Calculated properties

bare Ru(0001), band of the Ru-C stretch of CH2 bonded to C and Ru (mixed with the skeletal bend at CH bonded to two C, Pt and Ru; one mode per cell) at the reacting site after the step Pt(MeCp)Me3 → C9H15Pt* + H* (Pt(MeCp)Me3 dissociates at a C-H bond of the ring's methyl), 1.0 nm² cell
functional: r2SCAN+rVV10
remark: the product may have lower forms
bond length averaged over the stretching bonds: 2.174 Å
bond-projected interatomic force constant in Cartesian coordinates: 6.1 eV/Å²
weight of the assigned motion in the band: 43 %

amorphous InGaZnO4 surface model (OH coverage = 6.9 nm⁻²), band of the skeletal bend at N bonded to two C and Si (the highest in wavenumber of 3 such; one mode per cell) at the reacting site before the step O-SiH2(NEt2)* + H2O → O-SiH2(OH)* + HNEt2 (earlier: SiH2(NEt2)2 binds at O-H and loses NEt2 as HNEt2), in-plane cell area of 1.2 nm²
functional: r2SCAN+rVV10
remark: not checked against measurements; one small patch, and a learned potential made the glass
infrared band strength per cell for out-of-plane polarisation: 0.2 km/mol

monoclinic ZrO2 (P21/c), H on O's site, threefold O site, charge -1, no free-carrier scattering, 1e20 defects/cm³, averaged over directions
functional: r2SCAN + T-matrix and Boltzmann transport
remark: this method missed its lab check on dopants that give free carriers; the defect's scattering is probably a little low; the change in the bonds probably reaches beyond the atoms calculated; the host's anharmonic force constants fit less well than usual; sensitive to a small gap between the defect's levels
lattice thermal conductivity (LTC) at T = 200 K: 13.5 W/m-K
lattice thermal conductivity (LTC) at T = 400 K: 7.13 W/m-K
lattice thermal conductivity (LTC) at T = 600 K: 5.09 W/m-K

the aqueous cleavage of the Si-C bond of Si(OH)2F-CH3 (a cluster model of a low-k organosilicate) by OH⁻ with N(CH3)4⁺, 3 further explicit waters, etchant at 1 mol/L, its parts already together, associative path
functional: PBE0-D3(BJ)/SMD//B3LYP-D4
remark: this method missed its lab check
G(reactant complex) − G(separated reactants) at 25 °C: -23.8 kJ mol⁻¹
first transition-state free energy referenced to the reactants at infinite separation (silicon–oxygen bond formation, 25 °C): 35.0 kJ mol⁻¹
ΔG of the adduct intermediate with respect to the separate reactants at 25 °C: 7.1 kJ mol⁻¹
ΔG(isolated reactants → transition state 2) for Si–C cleavage accompanied by H transfer at 25 °C: 107.6 kJ mol⁻¹
Gibbs energy ΔG of the post-reactive complex relative to the reactants at infinite separation (25 °C): -103.5 kJ mol⁻¹

amorphous SiO2 with an areal fluorine density of 4.1 atoms/nm², etch step (*O)2SiF2 + HF(g) + HF(g) → (*O)SiF3 + *OH + HF(g) (HF breaking the Si-O back bond, with a second HF as the proton's relay; once the site has reacted with 1 HF), site: Si, initial bonds: F 1.56 Å, F 1.57 Å, O 1.60 Å, O 1.60 Å, bond broken: 1.60 Å, cell area: 1.45 nm²
functional: r2SCAN+rVV10
remark: one patch of a glass that a learned potential made; one site of one small amorphous model; the surface is metastable, as it has a lower form
ZPE correction to E_a (adsorbed state → TS): -0.09 eV
ΔZPE (separated reactants → TS): 0.08 eV
E_coads(with ZPE) − E_coads(without ZPE) for both molecules before reaction: 0.17 eV
ΔE_ZPE (separated reactants → separated products): 0.10 eV

am-HfO2 with a surface OH concentration of 6.7 per nm², F atom (bonded to Ta; one of 3 alike) of intact adsorbed TaF5, at a coverage of 0.84/nm²
functional: r2SCAN ΔSCF on r2SCAN+rVV10 geometries
remark: its lab check passed, but had no case like this; one small patch, and a learned potential made the glass
F 1s binding energy (referenced to the vacuum level of the adsorbate-free surface, calibrated to one measured line): 689.71 eV

an As dangling bond (backed by one As, one Ga and one In) near the interface of Al2O3 on As-terminated In0.5Ga0.5As(001), 1.4 Å into the In0.5Ga0.5As from interface 2, the lower As-terminated (001) face of In0.5Ga0.5As against Al2O3, total charge 0, reaction: As-H + H′2 → As-H′ + HH′
functional: HSE06
remark: one path at one site in one model; an end point may not be fully relaxed; more than one step, with one saddle converged; not checked against measurements
ΔE_TS relative to a lone neutral passivated DB and H2 gas: 1.09 eV

In_4/ZnO(10-10) (wurtzite, bare surface), without surface reaction
functional: rev-vdW-DF2
remark: the same calculation in r2SCAN+rVV10 missed its lab check
energy of the heaped or upright form relative to the flat-lying form: 0.86 eV